Task: estimate the r²SCAN+U result for Li2TiV2O6 [P-1].
Answer: heat of formation -2.67 eV/atom

Q: What does r²SCAN+rVV10 give for C13H12F3IN2 [P-1]?
A: The me* (DOS) is 13 m_e, the effective DOS Nc (T = 300 K) is 1.2e+21 cm⁻³, the splitting between the lowest and second-lowest conduction bands is 0.00 eV, the valence-band hole effective mass is 18 m_e, the mdh* is 9.5 m_e and the NV (300 K) is 7.3e+20 cm⁻³.

Task: estimate the DFT-r2SCAN result for RbIrS2 [R-3m].
Answer: Ir–S nearest-neighbor distance 2.42 Å and Rb–S nearest-neighbor distance 3.22 Å

Task: estimate the r²SCAN+U result for double perovskite La2CoTiO6.
Answer: C11 281 GPa, C12 119 GPa, C13 131 GPa, C22 224 GPa, C23 115 GPa and C33 261 GPa

Task: estimate the DFT-r2SCAN result for SnB2O3F2 [P31m].
Answer: CBM effective mass 1.20 m_e

Q: What does r²SCAN+rVV10 give for Tl4OBrCl [P2_1/m]?
A: The Tl 6s electron count per atom (filled states) is 1.7, the DOS-weighted average of E − E_VBM over occupied Tl 6s states is -3.75 eV, the Tl 6p electron count per atom (filled states) is 0.8, the DOS-weighted average of E − E_VBM over occupied Tl 6p states is -2.59 eV, the O 2p electron count per atom (filled states) is 4.9 and the DOS-weighted average of E − E_VBM over occupied O 2p states is -1.89 eV.

Task: estimate the r²SCAN+rVV10 result for AuSnAsTe3 [P2_1/m].
Answer: average Bader volume of Au 21.8 Å3, average Bader volume of Sn 25.1 Å3, average Bader volume of As 20.6 Å3 and average Bader volume of Te 33.2 Å3

Task: estimate the r²SCAN+rVV10 result for 4H-PbI2 [P63mc].
Answer: Pb–I nearest-neighbor distance 3.24 Å

Q: What does r²SCAN+rVV10 give for Ca3Sn4Te8 [C2/m]?
A: The Sn–Te nearest-neighbor distance is 3.03 Å and the Ca–Te nearest-neighbor distance is 3.13 Å.

Q: What does DFT-r2SCAN give for CaYSc2 [P4mm]?
A: The colour parameter L* is 79, the CIE a* is -1, the b* is 7 and the chroma C* is 7.

Q: What does DFT-r2SCAN give for VMnSi [P-62m]?
A: The average Bader volume of V is 10.5 Å3, the average Bader volume of Mn is 11.9 Å3 and the average Bader volume of Si is 15.8 Å3.

Task: estimate the DFT-r2SCAN result for Cu2NiSi [I-4m2].
Answer: heat of formation -0.18 eV/atom